Sc4SeS2 (space group Cmcm, No. 63) | r2SCAN | shear modulus 38 GPa | Young modulus 100 GPa
1T'-TaTe2 (space group C2/m, No. 12) | r²SCAN+D4 | exfoliation energy E_exf (dispersion term omitted) 8.8 meV/Å^2
Si2CN4 (space group Aea2, No. 41) | r²SCAN+rVV10 | volume per atom 13.1 Å^3/atom
Hf6C5N (space group C2/m, No. 12), dilute Ni impurity | r2SCAN | E_sol(Ni) 1.84 eV | heat of solution of nickel at its solubility limit 2.40 eV | V(cell with one Ni solute) − V(pristine cell) 7.7 Å3
Sn2MoTh (space group Pnma, No. 62) | r²SCAN+rVV10 | mass per unit volume 9.60 g/cc | signed distance to the hull of all other phases (positive above) 314 meV/atom | cohesive energy per atom 4.97 eV/atom | DOS at the Fermi level 0.78 per eV per atom
Ga2MgTe4 (space group P-3m1, No. 164) | HSE06+D3 | net magnetic moment μ 0.00 μB per atom
BiAuPd2 (space group P4/mmm, No. 123) | r²SCAN+rVV10 | heat of formation -0.12 eV/atom
Sc2Si2O7 (space group P-1), (010) surface | r2SCAN | NH3 adsorption energy at a metal or metalloid cation site -1.26 eV
Zn7Mo (space group Fm-3m, No. 225) | r2SCAN | heat of formation -0.01 eV/atom
ScMnPt6 (space group Fm-3m) | r2SCAN | net magnetic moment μ 0.00 μB per atom
ZnHg2Te3 (space group Cc, No. 9) | HSE06 | theoretical minimum direct energy gap 0.66 eV | theoretical Eg^SOC 0.36 eV
AlIr4Ta3 (space group P4/mmm, No. 123) | r2SCAN | volume per atom 15.2 Å^3/atom
CaCo15C16O48 (space group R-3, No. 148) | r²SCAN+U | bulk elastic modulus 129 GPa
(11-1)-oriented GeMoO4 surface (space group C2/m, No. 12) | r2SCAN | surface energy per unit area 1.22 J/m^2
zircon-type VYO4 | r2SCAN | shear modulus 53 GPa | Young modulus 141 GPa [experimental value: Young's modulus = 133 GPa]
Hg2MgSe3 (space group Imm2, No. 44) | G0W0 from r²SCAN | theoretical Eg^QP (G₀W₀) 1.09 eV
AuPt2Th2 (space group P4/mbm, No. 127) | r2SCAN | volume per atom 23.3 Å^3/atom
epsilon-FeSi | r²SCAN+rVV10 | heat of formation -0.30 eV/atom [experimental value: formation enthalpy = -78.9 kJ/mol (298 K)]
Hf5Sn2C3 (space group R-3m) | r2SCAN | heat of formation -0.90 eV/atom
AlFe2Y (space group R-3m, No. 166) | r2SCAN | highest magnetic moment on any atom 2.50 μ_B | magnetisation μ0M 0.00 T | magnitude of the spin polarization at the Fermi level 0.00 % | energy by which FM order is favored over the best competing order -32 meV per magnetic atom
(010)-oriented Al2MgGeN4 surface (space group Pmn2_1, No. 31) | G0W0 from r²SCAN, with the vacuum from r²SCAN (remark: about 0.4 eV less on a face of like energy) | ionisation potential of the most stable crystal face from one-shot GW 7.09 eV | G0W0 electron affinity of the most stable surface 1.61 eV
ScWN3 (space group R3c) | r²SCAN with spin-orbit coupling | r2SCAN spin splitting at the valence band maximum 35 meV | CBM spin splitting (r2SCAN) 174 meV | r2SCAN VBM valley splitting 35 meV
WHg2O4 (space group C2/c, No. 15) | HSE06 | theoretical minimum direct energy gap 2.94 eV | theoretical Eg^SOC 2.79 eV
SrS3 (space group P-42_1m, No. 113) | r2SCAN | mass per unit volume 3.38 g/cc | signed distance to the hull of all other phases (positive above) 40 meV/atom | cohesive energy per atom 3.86 eV/atom